{"formula": "CsHBr2", "sg": "I4/mcm", "xc": "r²SCAN", "c44 [GPa]": 4.79, "Poisson's ratio (Voigt–Reuss–Hill average)": 0.307, "polycrystalline longitudinal sound velocity [km s⁻¹]": 2.251, "polycrystalline transverse sound velocity [km s⁻¹]": 1.188, "ΘD (elastic) [K]": 120.9}
{"formula": "hexagonal Sr₃NiAl₃Ge₂", "sg": "#189", "xc": "MACE-MPA-0 (machine-learned potential)", "c44 [GPa]": 46.33, "Poisson's ratio (Voigt–Reuss–Hill average)": 0.253}
{"formula": "tetragonal Nb₂Fe", "sg": "#140", "xc": "MEAM (force field)", "c44 [GPa]": 49.94, "Poisson's ratio (Voigt–Reuss–Hill average)": 0.378, "polycrystalline longitudinal sound velocity [km s⁻¹]": 5.247, "polycrystalline transverse sound velocity [km s⁻¹]": 2.326, "ΘD (elastic) [K]": 310.8}
{"formula": "Y2FeGa6", "sg": "Fm-3m", "xc": "PBEsol", "c44 [GPa]": 19.52, "maximum spin magnetic moment on a single atom [μB]": 1.544, "Poisson's ratio (Voigt–Reuss–Hill average)": 0.330, "polycrystalline longitudinal sound velocity [km s⁻¹]": 4.569, "polycrystalline transverse sound velocity [km s⁻¹]": 2.299, "ΘD (elastic) [K]": 295.9}